DFT results

WCl5 adsorbed on a full inhibitor layer of acetic acid (bound by AcOH → C2H3O2* + ½ H2; 5.6 per nm²), less one molecule per cell, on bare TiN(100) slab (1.78 nm² cell) was studied in r2SCAN+rVV10, where its shortest distance from the molecule's Cl to the surface's Ti equals 2.56 Å, its height of the precursor's W above the undisturbed layer's top heavy atom equals 0.1 Å and its net Bader charge of the adsorbed molecule equals -0.83 e.